With r²SCAN, we obtain for KMnScS₃ (Cmcm, no. 63) a volume of 23.1 Å³ per atom.

With r²SCAN + spin-orbit coupling, we obtain for Ti₃Fe₈Pt (P3m1, no. 156) a magnetic anisotropy constant of -1.35 MJ/m³, a magnetic anisotropy energy of -0.17 meV per magnetic atom and a spin magnetisation of 1.19 T.

Calculations on AgCuO2 (C2/m) with HSE06 + spin-orbit coupling yield an electron mass in the lightest direction of 0.72 m_e, an electron mass in the heaviest direction of 5.9 m_e, an electron density of states mass of 3.1 m_e, an effective density of conduction states at 300 K of 1.4e+20 per cm³, a hole mass of 1.2 m_e and a hole mass in the lightest direction of 0.56 m_e.

Calculations on Y₆C₂PSe₃ (C2/m, no. 12) with r²SCAN yield a states at the Fermi level per eV per atom of its element (Y 4d) of 0.29, a states at the Fermi level per eV per atom of its element (C 2p) of 0.047, a states at the Fermi level per eV per atom of its element (P 3p) of 0.048 and a states at the Fermi level per eV per atom of its element (Se 4p) of 0.038.

Calculations on La₂ZnCoO₆ (R3̄, no. 148) with r²SCAN+U yield an electron effective mass of 1.40 electron masses.

With r²SCAN, we obtain for Ba₂Pd₄Ge₃Bi (P4̄m2, no. 115) an electrons per atom (filled shells, Ge 4p) of 3.0, a band centre from the Fermi level (filled shells, Ge 4p) of -2.83 eV, an electrons per atom (filled shells, Bi 6s) of 1.8, a band centre from the Fermi level (filled shells, Bi 6s) of -11.11 eV, an electrons per atom (filled shells, Bi 6p) of 3.5 and a band centre from the Fermi level (filled shells, Bi 6p) of -2.99 eV.

Calculations on Ti₃IrGa₂ (C2/c, no. 15) with r²SCAN yield a reflectance (450 nm) of 51 %, a reflectance (550 nm) of 54 %, a reflectance (633 nm) of 55 % and a reflectance (650 nm) of 55 %.

With r²SCAN, we obtain for Ni₂Cu₅Zn₅ (C2/m, no. 12) an interband ε2 (0.5 eV) of 73, an interband ε2 (0.75 eV) of 36, an interband ε2 (1 eV) of 24, an interband ε2 (1.25 eV) of 17, an interband ε2 (1.5 eV) of 16 and an interband ε2 (2 eV) of 15.

Calculations on Ag₂SnTe₂ (Pm, no. 6) with r²SCAN+rVV10 yield a bulk modulus of 32 GPa.

With r²SCAN+U, we obtain for TbBiNi₂O₆ (R3, no. 146) an electron mass (in the ab plane) of 0.50 m_e and an electron mass (along c) of 0.61 m_e.

With GW (G0W0 from r²SCAN), we obtain for InAlSb₂ (P4̄m2, no. 115) a calculated least direct gap of 1.39 eV, a quasiparticle weight at valence top of 0.77, a quasiparticle weight at conduction bottom of 0.78, a calculated band gap with spin-orbit coupling of 1.17 eV and a calculated least direct gap with spin-orbit coupling of 1.17 eV.

With r²SCAN, we obtain for ZrPdSi (P2₁/m, no. 11) a permittivity at 633 nm (ε1) of 9.1 and a permittivity at 633 nm (ε2) of 26.

With r²SCAN+U, we obtain for Ba₄U₃O₁₀ (C2, no. 5) a magnetisation of 0.22 T.

With r²SCAN+rVV10, we obtain for the 151Eu Mössbauer spectrum of Sr₂Eu₂P₂O (I4/mmm, no. 139) an isomer shift against EuF3 (Eu) of -8.2 mm/s, a quadrupole coupling (Eu) of -35.09 mm/s, a field gradient Vzz (Eu) of -27.9 ×10²¹ V/m² and a field gradient's asymmetry (Eu) of 0.04.

Calculations on monoclinic silver orthovanadate with r²SCAN yield a mean Bader charge (Ag) of 0.66 e, a mean Bader charge (V) of 2.21 e and a mean Bader charge (O) of -1.05 e.

Calculations on LaZn2AlSi (Imm2) with r²SCAN yield a shear modulus of 54.3 GPa, a Young's modulus of 134 GPa, a Poisson ratio of 0.24, a density of 5.66 g/cm³, a hydrostatic bulk modulus of 84.3 GPa and a universal anisotropy index of 0.21.